Calculated properties

Q: What does PET-OMat-S (machine-learned potential) give for tetragonal MgSc4Ag [P4/mmm, #123]?
A: The shear modulus (VRH average) is 24.05 GPa, the Young's modulus E in the Hill approximation is 62.78 GPa, the C11 is 83.55 GPa, the C12 is 31.20 GPa, the C13 is 47.27 GPa and the C33 is 64.52 GPa.

Task: estimate the DFT-PBEsol result for orthorhombic CuSbSe [Pnma, #62].
Answer: shear modulus (VRH average) 21.31 GPa, Young's modulus E in the Hill approximation 57.18 GPa, ν (Hill average) 0.341, longitudinal sound velocity vl (polycrystalline) 3.823 km/s, polycrystalline shear wave velocity 1.877 km/s and ΘD (elastic) 217.0 K

Q: What does SevenNet-0 (machine-learned potential) give for CaAg2Ga2 [P4/nmm]?
A: The shear modulus (VRH average) is 6.67 GPa, the Young's modulus E in the Hill approximation is 19.24 GPa, the C11 is 55.78 GPa, the C12 is 50.75 GPa, the C13 is 54.61 GPa and the C33 is 82.00 GPa.

Task: estimate the rev-vdW-DF2 result for monoclinic Sb2Te2Se3 [C2/m, #12].
Answer: shear modulus (VRH average) 10.26 GPa, Young's modulus E in the Hill approximation 25.24 GPa, highest Γ-point phonon frequency of the simulation cell 202.4 cm⁻¹ and ν (Hill average) 0.230